Calculated properties

Formula	Symmetry	Method	Result
Ni4Pd	Immm	r²SCAN	interband imaginary permittivity ε″ at 3 eV 9.8; interband imaginary permittivity ε″ at 5 eV 4.6
tetragonal Ca2Pt4Si3As	P-4m2	r²SCAN	interband imaginary permittivity ε″ at 3 eV 5.9; interband imaginary permittivity ε″ at 5 eV 6.3
rhombohedral Sr3PdPt8	R-3m	r²SCAN	interband imaginary permittivity ε″ at 0.5 eV 61; interband imaginary permittivity ε″ at 0.75 eV 40; interband imaginary permittivity ε″ at 1 eV 37; interband imaginary permittivity ε″ at 1.25 eV 32; interband imaginary permittivity ε″ at 1.5 eV 36; interband imaginary permittivity ε″ at 2 eV 22
tetragonal Sr2AuAl4Si3	P-4m2	r²SCAN	interband imaginary permittivity ε″ at 0.5 eV 70; interband imaginary permittivity ε″ at 0.75 eV 30; interband imaginary permittivity ε″ at 1 eV 19; interband imaginary permittivity ε″ at 1.25 eV 20; interband imaginary permittivity ε″ at 1.5 eV 24; interband imaginary permittivity ε″ at 2 eV 20
monoclinic Mg5Zn2	C2/c	r²SCAN	interband imaginary permittivity ε″ at 0.5 eV 154; interband imaginary permittivity ε″ at 0.75 eV 88; interband imaginary permittivity ε″ at 1 eV 72; interband imaginary permittivity ε″ at 1.25 eV 49; interband imaginary permittivity ε″ at 1.5 eV 33; interband imaginary permittivity ε″ at 2 eV 18
Hf3Zr3TiN8	R-3m	r²SCAN	interband imaginary permittivity ε″ at 3 eV 6.7; interband imaginary permittivity ε″ at 5 eV 5.5
cubic HfRhIrZn	F-43m	r²SCAN	interband imaginary permittivity ε″ at 3 eV 8.8; interband imaginary permittivity ε″ at 5 eV 12
tetragonal Sc4IrPd3	P4/mmm	r²SCAN	interband imaginary permittivity ε″ at 3 eV 4.9; interband imaginary permittivity ε″ at 5 eV 15